According to PET-OMat-S (machine-learned potential), CrTiCN (No. 160) has a bulk modulus K of 217 GPa.

At the r²SCAN level, Ga3AlB2N6 (Cm) (at 12 GPa) shows a direction-averaged hole mass mh (harmonic mean) of 0.717 m₀.

According to Stillinger-Weber (force field), CdHgSe2 (P3m1) has a volume per atom of 27.9 Å³/atom.

According to LDA, ordered W0.25Mo0.75N (No. 187) (+3% uniaxial strain along [1-100]) has a lattice parameter a of 2.884 angstrom, a cell parameter along the c axis of 11.21 angstrom, a crystal density of 11.06 g cm⁻³, an avg. NN distance rNN of 2.136 angstrom, a minimum first-shell distance around W of 2.118 angstrom and a longest center-to-vertex distance in the W coordination polyhedron of 2.141 angstrom.

At the GGA-PBEsol level, AlCNi3 (No. 221) (+1.5% uniaxial strain along [110]) shows a crystal density of 6.837 g cm⁻³, an avg. NN distance rNN of 2.017 angstrom, a minimum first-shell distance around C of 1.863 angstrom, a longest center-to-vertex distance in the C coordination polyhedron of 1.872 angstrom and a ⟨ε⊥⟩ of -0.543 %.

According to GW (G₀W₀@PBE), ScPbSbBr2 (No. 187) has a calculated VBM–CBM gap of 0.98 eV.

When HfO2 (phase not stated) is measured, the smallest direct gap is 5.9 eV. According to GW (G₀W₀@PBE), rutile hafnium dioxide has a calculated smallest direct gap of 5.517 eV.

According to r²SCAN+rVV10, ordered Hf0.5Ti0.5SeTe (No. 156) has a ΔEf of -1.15 eV/atom.

According to GGA-PBEsol, Ru2CoCu (No. 47) (-1.5% biaxial strain in the (001) plane) (remark: doubtful) has a lattice parameter a of 2.526 angstrom, a lattice parameter b of 3.618 angstrom, a cell parameter along the c axis of 5.227 angstrom, a crystal density of 11.28 g cm⁻³, an avg. NN distance rNN of 2.526 angstrom and a minimum first-shell distance around Co of 2.526 angstrom.

At the PET-OMat-S+D3(BJ) (machine-learned potential) level, ordered Hf0.5Zr0.25Ti0.25S2 (No. 10) (+1.5% uniaxial strain along [010]) shows a lowest optical phonon frequency at Γ (imaginary shown as negative) of -51.77 1/cm.

According to GGA-PBEsol, GaAlNP (No. 156) has a lowest optical phonon frequency at Γ (imaginary shown as negative) of 115.2 1/cm.

According to HSE06@PBE, ordered In1.5Ga0.5O3 (No. 146) (+1.2% uniaxial strain along [0001]) has a calculated smallest direct gap of 2.693 eV.

According to SCAN, titanium(III) oxyfluoride (TiOF) (No. 166) (+1% biaxial strain in the (0001) plane) has a net spin moment of 0.33 μB per atom.

According to SevenNet-l3i5 (machine-learned potential), Sc5Ga2N7 (No. 12) has a bulk modulus K of 192 GPa.

According to GGA-PBEsol, RuNi (No. 12) has a mean distance between the nickel site and the 12 closest atoms of 2.562 angstrom.

According to GGA-PBE, ordered Zr0.25Hf0.75O2 (No. 6) (on the lattice of ZrTi3O8) has an avg. NN distance rNN of 1.970 angstrom and a mean distance between the hafnium site and the 5 closest atoms of 2.017 angstrom.